Calculated properties

a-In₂O₃:O_i, site where the 0 charge state forms a peroxide anion, one O coordinated to three In at 2.21, 2.45 and 2.57 Å, the other to two In at 2.18 and 2.23 Å / hybrid DFT (HSE06) (remark: a learned potential made the glass; not checked against measurements, and a related check on crystals missed; one site in one model) / transition level ε(0/-2) measured from the VBM: 1.60 eV
C₂H₄–TiSi₂(131) adsorption system (Strukturbericht C54 substrate, Si/Ti termination, Miller indices in the a < b < c setting) / detailed balance with unit sticking on r2SCAN+rVV10//rev-vdW-DF2 (remark: the same calculation in rev-vdW-DF2 missed its lab check on binding energies) / log10 k_des(200 °C) in s⁻¹: 1.8 / log10 k_des(300 °C) in s⁻¹: 4.5 / log10 k_des(400 °C) in s⁻¹: 6.4
(010) surface of fluorinated β-Ga₂O₃, 11.6 F atoms/nm², reaction Ga* + 3 F* + 3 H2O(g) → Ga vacancy + Ga(OH)3(g) + 3 HF(g) at a top Ga atom (originally bonded to 3 F and 2 O), 1.37 nm^2 surface supercell / rev-vdW-DF2//r2SCAN+rVV10 (remark: r2SCAN+rVV10 missed its lab check on which materials etch; the surface is metastable, as it has a lower form) / overall energy of reaction per atom etched: 4.60 eV
wurtzite AlN co-doped with Zn (25% of cation sites) and Ge (25% of cation sites), fully relaxed, single Al₂₄Zn₁₂Ge₁₂N₄₈ SQS / DFT (LDA) / low-frequency dielectric constant for E ⊥ c, clamped cell: 9.57 / static k value along c at fixed strain: 10.57